Calculated properties

compound; symmetry; system; functional; remark; result
triclinic C6H11NSe5; P1; -; HSE06+D3; -; "unit-cell parameter a 6.337 Å; lattice constant b 6.882 Å; unit-cell edge length c 7.575 Å; volumetric mass density 2.697 g/cc; ⟨dNN⟩ 1.266 Å; shortest center-to-vertex distance in the H coordination polyhedron 1.034 Å"
tetragonal MgHfBi intermetallic; P4/nmm; -; r²SCAN; -; "unit-cell parameter a 4.348 Å; unit-cell edge length c 7.548 Å; volumetric mass density 9.582 g/cc; ⟨dNN⟩ 3.018 Å"
hexagonal InBr2I; P6_3/mmc; -; HSE; doubtful: two programs disagree under PBEsol; "unit-cell parameter a 5.280 Å; unit-cell edge length c 16.63 Å"
orthorhombic ordered Ge0.4Si0.6; Imma; (010) in-plane biaxial strain of +1%; r²SCAN; -; "unit-cell parameter a 3.947 Å; lattice constant b 3.894 Å; unit-cell edge length c 27.84 Å; volumetric mass density 3.563 g/cc; ⟨dNN⟩ 2.389 Å; shortest center-to-vertex distance in the Si coordination polyhedron 2.369 Å"